Formula, Symmetry, Theory, Result
Ca2MnAu4Ga3, "P-4m2, No. 115", r2SCAN, V_zz(Ca) 0.85 ×10²¹ V/m²; electric field gradient asymmetry η at the calcium nucleus 0.47; Ca quadrupolar coupling constant C_Q (absolute value) 0.837 MHz; highest ν_NQR(Ca) 0.175 MHz; V_zz(Mn) 0.43 ×10²¹ V/m²; electric field gradient asymmetry η at the manganese nucleus 0.00
FeSb2, I4/mcm, r2SCAN, mean atoms-in-molecules (AIM) basin volume for Fe 13.2 Å3; mean atoms-in-molecules (AIM) basin volume for Sb 24.2 Å3
KCeP4O12, "P21, No. 4", HSE06, calculated smallest valence-to-conduction band separation at the same k-point 4.87 eV
La3Mg3Al8, "Immm, No. 71", r2SCAN, hyperbolic window width 0.00 eV; average interband ε₂ between 800 and 2500 nm 42
ZrCu2Cd, "Fm-3m, No. 225", r2SCAN, number of electrons in occupied 4d states per Zr atom 3.6; occupied Zr 4d band center relative to the Fermi level -2.05 eV; number of electrons in occupied 3d states per Cu atom 9.7; occupied Cu 3d band center relative to the Fermi level -3.19 eV; number of electrons in occupied 4d states per Cd atom 9.9; occupied Cd 4d band center relative to the Fermi level -8.91 eV
CuPdF4, P21/c, r2SCAN+U, V_zz(Cu) -16.3 ×10²¹ V/m²; electric field gradient asymmetry η at the copper nucleus 0.08; Cu quadrupolar coupling constant C_Q (absolute value) 86.6 MHz; highest ν_NQR(Cu) 43.3 MHz
Ca2Au4SnGe3, "P-4m2, No. 115", r2SCAN, L* 72; redness (a*) 3; b* -5; chroma C* 6
Cr3Rh5, "Amm2, No. 38", r2SCAN, modulus of elasticity in shear 111 GPa; elastic modulus 282 GPa; Poisson coefficient 0.27; density 10.3 g/cm³; bulk modulus 208 GPa; universal elastic anisotropy (A_U) 0.29